Na2MgC4 (P-4m2) by r2SCAN => electronic permittivity by r2SCAN 2.41
rhombohedral Gd4N5Sc (R-3m) by r2SCAN (remark: the magnetic order is undecided) => largest atomic moment 6.92 μB, magnetisation 2.24 T, size of the spin polarisation at Fermi level 100 %, lead of parallel spins over the best other order 1 meV per magnetic atom
Cs3AlF6 (R-3) by DD-r²SCANH with spin-orbit coupling => excess of the least direct gap over the band gap by DD-r2SCANH 0.10 eV
tetragonal NiO6ReTa (P4_2nm) by r2SCAN => magnetic moment 0.00 μB per atom